First-principles data

LaAlSe2 (Cm, no. 8) (P = 1.5 GPa) was studied in SCAN+rVV10, where its median photon energy of the optical transitions equals 3.199 eV.
ordered LaAl0.5Ga0.5O3 (R-3, no. 148) was studied in TASK, where its median photon energy of the optical transitions equals 10.57 eV.
Within TM, ordered CdS0.8Se0.2 (I4/m, no. 87) (-1% uniaxial strain parallel to [001]) is found to have a median photon energy of the optical transitions of 4.546 eV, a strain energy Es of 0.921 meV atom⁻¹ and a uniaxial stress σ (positive in tension) of -1.241 GPa.
SrAl2O4 (strontium monoaluminate) (P21, no. 4) ((010) biaxial strain, ε = -1.5%) was studied in TPSS, where its median photon energy of the optical transitions equals 11.03 eV, its strain energy Es equals 3.219 meV atom⁻¹ and its mean biaxial stress (tension positive) equals -2.241 GPa.
Within mBJ, ordered AlP0.4As0.6 (I-4m2, no. 119) (P = 4 GPa) is found to have a median photon energy of the optical transitions of 5.352 eV.
Sr2SnBr8 (C2/m, no. 12) was studied in HLE17, where its median photon energy of the optical transitions equals 7.459 eV.
Within r²SCAN, SrAu2GeTe4 (I222, no. 23) (remark: doubtful: it relaxed to a cell whose proportions differ from the given one's by over 8%) is found to have a median photon energy of the optical transitions of 3.808 eV.
Within MGGAC, TiPt2Se6 (C2/m, no. 12) is found to have a median photon energy of the optical transitions of 2.761 eV.
MgCd2SnO4 (Imm2, no. 44) was studied in mBEEF, where its median photon energy of the optical transitions equals 4.356 eV.
Within HSE06+BSE, ordered Hf0.25Zr0.75S1.5Se0.5 (P3m1, no. 156) is found to have a median photon energy of the optical transitions of 3.619 eV.
scheelite hafnium germanate (+2.4% biaxial (110) strain at constant perpendicular cell length) was studied in GGA-PBEsol, where its median photon energy of the optical transitions equals 8.732 eV, its strain energy Es equals 17.01 meV atom⁻¹ and its mean biaxial stress (tension positive) equals 11.03 GPa.
Mg2LaTaO6 (R-3, no. 148) (P = 7.5 GPa) was studied in GGA-PBEsol, where its median photon energy of the optical transitions equals 8.148 eV.
CsInBiH (P3m1) (-2% biaxial strain in the (0001) plane) was studied in GGA-PBEsol, where its median photon energy of the optical transitions equals 2.468 eV, its strain energy Es equals 4.992 meV atom⁻¹ and its mean biaxial stress (tension positive) equals -1.190 GPa.
Within GGA-PBEsol, Ga4P3Sb (I-42m) is found to have a median photon energy of the optical transitions of 3.819 eV.
Ba2Ca4TiO8 (I4/mmm, no. 139) (lattice parameters set to Ba2Sr4TiO8 values) was studied in GGA-PBEsol, where its median photon energy of the optical transitions equals 7.091 eV.
Within LDA, BeCaO2 (I-42d, no. 122) is found to have a median photon energy of the optical transitions of 9.428 eV.